DFT results

reaction Ti(N(CH3)2)3(Cp)* → Ti(N(CH3)2)3* + (Cp)* on N/Ti-terminated TiN(100)
functional: optB88-vdW//rev-vdW-DF2
remark: the same calculation in rev-vdW-DF2 missed its lab check; the saddle is mainly another motion than the bond's breaking
activation barrier from the adsorbed reactant: 0.56 eV
energy of the transition state relative to the gas-phase reactant: -0.82 eV

reaction SiH2Cl2* → SiH2Cl* + Cl* on Si-terminated IrSi(011) (axes b < a < c) precovered with 7.6 Si per nm², in-plane cell area 1.57 nm²
functional: r2SCAN+rVV10//rev-vdW-DF2
remark: the same calculation in rev-vdW-DF2 missed its lab check on clean surfaces' barriers
activation barrier from the adsorbed reactant: 0.47 eV
energy of the transition state relative to the gas-phase reactant: 0.01 eV

reaction Rh(EtCp)(chd)* → Rh(EtCp)* + chd* on Rh(211) precovered with 1.1 (EtCp) per nm², 1.78 nm² cell, chd: 1,3-cyclohexadiene
functional: optB88-vdW//rev-vdW-DF2
remark: the same calculation in rev-vdW-DF2 missed its lab check on clean surfaces' barriers; an adsorbate's ring lies on the surface, and has nearly left its metal; DFT didn't follow the whole path
activation barrier from the adsorbed reactant: 0.17 eV

dissociation of adsorbed CH3C(CH)O into CH3CCH* and O* on Al-terminated NiAl(100)
functional: rev-vdW-DF2
remark: this method missed its lab check; the surface itself rearranges
activation barrier from the adsorbed reactant: 0.57 eV

conversion of one adsorbed N2H4 to 2 adsorbed NH2 species on the molybdenum (110) surface precovered by N(CH3)2 at an areal density of 2.7 per nm², in-plane cell area 1.12 nm²
functional: rev-vdW-DF2
remark: this method missed its lab check on clean surfaces' barriers
activation barrier from the adsorbed reactant: 0.17 eV
reverse activation barrier from the separately adsorbed products: 3.13 eV
energy of the transition state less that on the clean surface, both relative to the gas: 0.26 eV

decomposition of surface-bound CH3CH2O to surface-bound CH3CHO and hydrogen adatom on Pt(111)
functional: optB88-vdW//rev-vdW-DF2
remark: the same calculation in rev-vdW-DF2 missed its lab check
activation barrier from the adsorbed reactant: 0.20 eV

reaction Co(acac)3* → Co(CH3C(O)CHC(CH2)O)(acac)2* + H* on Co/Si-terminated CoSi(100) precovered with 10.2 H per nm², 1.56 nm² cell, acac: acetylacetonate
functional: rev-vdW-DF2
remark: this method missed its lab check on clean surfaces' barriers
activation barrier from the adsorbed reactant: 1.08 eV
energy of the transition state relative to the gas-phase reactant: 0.38 eV

reaction Ta(NH3)Cp(CO)3* → Ta(NH3)Cp(CO)2* + CO* on N-terminated ε-TaN(10-11)
functional: rev-vdW-DF2
remark: this method missed its lab check; the barrier may be too low, as DFT didn't follow the whole path
activation barrier from the adsorbed reactant: 0.42 eV

Me-amd elimination, SiHN(C(CH3)(NCH3))(CH3)* → Me-amd* + SiH*, on Ni/Si-terminated NiSi(010) (b < a < c axis convention), Me-amd: N,N'-dimethylacetamidinate
functional: optB88-vdW//rev-vdW-DF2
remark: the same calculation in rev-vdW-DF2 missed its lab check
activation barrier from the adsorbed reactant: 0.48 eV

the reaction MoHCp2* → MoH(Cp)* + (Cp)* on Mo/Si-terminated tetragonal MoSi2(110)
functional: optB88-vdW//rev-vdW-DF2
remark: the same calculation in rev-vdW-DF2 missed its lab check
activation barrier from the adsorbed reactant: 0.46 eV

conversion of one adsorbed N2H4 to 2 adsorbed NH2 species on the ruthenium (0001) surface precovered by PF3 at an areal density of 2.9 per nm², in-plane cell area 1.02 nm²
functional: r2SCAN+rVV10//rev-vdW-DF2
remark: the same calculation in rev-vdW-DF2 missed its lab check on clean surfaces' barriers
activation barrier from the adsorbed reactant: 0.55 eV
reverse activation barrier from the separately adsorbed products: 2.16 eV
energy of the transition state less that on the clean surface, both relative to the gas: -0.12 eV

the reaction Al(CH3CH(CH2)CH3)(EtCp)* → Al(EtCp)* + CH3CH(CH2)CH3* on Al-terminated RuAl(100)
functional: RPBE//rev-vdW-DF2
activation barrier from the adsorbed reactant: 0.46 eV

reaction Al(EtCp)Cl* → Al(EtCp)* + Cl* on Al-terminated Ni2Al3(10-11)
functional: optB88-vdW//rev-vdW-DF2
remark: the same calculation in rev-vdW-DF2 missed its lab check
activation barrier from the adsorbed reactant: 0.20 eV

reaction CCHCHCC* → CHCHC* + C2* on Al-terminated D0₂₃-ZrAl3(110)
functional: RPBE//rev-vdW-DF2
activation barrier from the adsorbed reactant: 1.58 eV

the reaction Cu(CF3C(O)CC(CF3)O)(cod)* → Cu(cod)* + CF3C(O)CC(CF3)O* on Al-terminated θ-CuAl2(001), cod: 1,5-cyclooctadiene
functional: r2SCAN+rVV10//rev-vdW-DF2
remark: the same calculation in rev-vdW-DF2 missed its lab check
activation barrier from the adsorbed reactant: 0.23 eV

the reaction Hf(MeCp)* → Hf* + (MeCp)* on Hf/N-terminated HfN(100)
functional: r2SCAN+rVV10//rev-vdW-DF2
remark: the same calculation in rev-vdW-DF2 missed its lab check; DFT didn't follow the whole path
activation barrier from the adsorbed reactant: 1.30 eV